First-principles data

(110) MoSi2-type TaNi₂ surface, d_slab = 11.2 Å
functional: EAM (force field)
surface energy γ: 2.04 J m-2

(001) CaAg surface (space group Cmcm), d_slab = 7.0 Å
functional: r2SCAN+rVV10
remark: doubtful: it includes the strain energy of another functional's geometry
surface energy γ: 0.84 J m-2

Mg2ZnO3 (space group Immm), (001) surface, 4.5 Å film
functional: SevenNet-0+D3(BJ) (machine-learned potential)
surface energy γ: 2.64 J m-2

akimotoite (magnesium metasilicate) (space group R-3), (10-11) surface, d_slab = 3.9 Å
functional: PET-MAD-S 1.6+D3(BJ) (machine-learned potential)
surface energy γ: 1.93 J m-2

(100) ε-dititanium nitride surface (space group P4₂/mnm), d_slab = 19.8 Å
functional: PET-OMat-S (machine-learned potential)
surface energy γ: 2.55 J m-2

(010) CoPtGeSi surface (space group Pmc2₁), d_slab = 18.1 Å
functional: PBEsol
surface energy γ: 2.00 J m-2

HfVN2 (space group P-6m2), (11-20) surface, 7.4 Å film
functional: PET-OMAD-S (machine-learned potential)
surface energy γ: 2.40 J m-2

(010) InGaAlAs₃ surface (space group Cm), d_slab = 4.2 Å
functional: PBE
surface energy γ: 0.44 J m-2

HgSnCO (space group R3m), (11-20) surface, 3.6 Å film
functional: PBE
surface energy γ: 0.48 J m-2

RuPd2NiGe2 (space group P4/nmm), (100) surface, 3.6 Å film
functional: PBEsol
surface energy γ: 1.61 J m-2

(110) MnCoNi₂ surface (space group F-43m), d_slab = 4.0 Å
functional: MACE-MPA-0 (machine-learned potential)
surface energy γ: 1.60 J m-2

(100) ScBS₃ surface (space group I-4m2), d_slab = 5.1 Å
functional: PBE
remark: doubtful: it includes the strain energy of another functional's geometry
surface energy γ: 0.87 J m-2

(11-20) 2H-aluminum monophosphide surface, d_slab = 17.4 Å
functional: PBEsol
surface energy γ: 0.91 J m-2

(11-20) WC-type niobium(III) nitride surface, d_slab = 5.9 Å
functional: PET-OMAD-S (machine-learned potential)
surface energy γ: 2.79 J m-2

TaP (space group I41md), (110) surface, 7.1 Å film
functional: PBE
surface energy γ: 2.30 J m-2

(0001) beta-trisilicon tetranitride surface (space group P6₃/m), d_slab = 4.4 Å
functional: PBE
remark: doubtful: it includes the strain energy of another functional's geometry
surface energy γ: 2.79 J m-2
expt.: Si3N4 (phase not stated): mean surface energy = 1.8 J/m² (clean powder surface)

TaN (space group P-62m), (10-10) surface, 11.9 Å film
functional: revPBE
remark: doubtful: it includes the strain energy of another functional's geometry
surface energy γ: 2.58 J m-2

(110) alpha-Bi₂Pd surface, d_slab = 8.2 Å
functional: PBE
surface energy γ: 0.64 J m-2

(010) Ti₂CoCu surface (space group P2₁/m), d_slab = 6.0 Å
functional: r2SCAN
remark: doubtful: it includes the strain energy of another functional's geometry
surface energy γ: 1.75 J m-2

(10-10) NiFe surface (space group R-3m), d_slab = 3.6 Å
functional: EAM (force field)
surface energy γ: 1.84 J m-2

(001) α-cristobalite-like carbon dioxide surface, d_slab = 9.9 Å
functional: PBE
surface energy γ: -0.73 J m-2

(11-20) ilmenite-type lithium metatantalate surface, d_slab = 5.3 Å
functional: PBE
surface energy γ: 0.55 J m-2

Pb4SnSe3Te2 (space group R3m), (11-20) surface, 8.9 Å film
functional: PBE+rVV10L
remark: doubtful: it includes the strain energy of another functional's geometry
surface energy γ: 0.38 J m-2

(100) Ag₂CuSb surface (space group Pmn2₁), d_slab = 9.2 Å
functional: WC
remark: doubtful: it includes the strain energy of another functional's geometry
surface energy γ: 0.67 J m-2

(100) NbAsP surface (space group C2/m), d_slab = 11.9 Å
functional: PET-OMAD-S (machine-learned potential)
surface energy γ: 2.21 J m-2

HfWO4 (space group P-1), (100) surface, 15.0 Å film
functional: PET-OMAD-S (machine-learned potential)
surface energy γ: 1.82 J m-2

(11-20) TaMoCN surface (space group P-6m2), d_slab = 9.0 Å
functional: PBEsol
surface energy γ: 1.40 J m-2

(100) orthorhombic dicobalt silicide surface, d_slab = 9.8 Å
functional: PBE
surface energy γ: 2.32 J m-2

(001) ordered Hf₀.₅Ti₀.₅O₂ surface (space group C2/m), d_slab = 21.6 Å
functional: PBE
remark: doubtful: it includes the strain energy of another functional's geometry
surface energy γ: 1.49 J m-2

AlH3 (space group R-3c), (11-20) surface, 4.5 Å film
functional: PBE
surface energy γ: 0.54 J m-2

PdSeS (space group Pca21), (100) surface, 5.8 Å film
functional: PBE
surface energy γ: 0.21 J m-2

antifluorite Mg2Ge (space group Fm-3m), (111) surface, 7.3 Å film
functional: MACE-MPA-0 (machine-learned potential)
surface energy γ: 0.67 J m-2